According to HSE06, trigonal Ba6NiCu (P-31c, trigonal) has a V/N of 51.7 Å³ per atom.

At the HSE06 level, orthorhombic Cd3HgTe4 (Fmm2, orthorhombic) shows a V/N of 35.3 Å³ per atom.